Simulation summary

Task: estimate the r²SCAN result for CaBa [Pm3̄m, No. 221].
Answer: enthalpy of formation 0.0 eV atom⁻¹

Q: What does r2SCAN+rVV10 give for Zn₂B₂O₅ [Cm, No. 8]?
A: The enthalpy of formation is -2.2 eV atom⁻¹.